PBE+D3 predicts that a 2D sheet of GaTe (uniaxial strain εxx = +1.5%, x ∥ shortest lattice vector) has a conduction band minimum below the vacuum level of 3.9 eV.

DFT (r2SCAN) gives CaPbO₂ [Pmma] a computed bandgap of 1.9 eV.

PBEsol+D3 predicts that luzonite Ga₃AlAs₄ [P4̄3m] has a modulus of rigidity (Hill average) of 41.74 GPa, an E_VRH of 105.2 GPa, a c11 of 110.7 GPa, a c12 of 54.10 GPa and a c44 of 54.17 GPa.

DFT (PBEsol) gives a sheet of SbInSe2Te (+0.5% biaxial strain in its plane) a lowest zone-centre optic mode frequency (negative when imaginary) of 26.38 cm-1.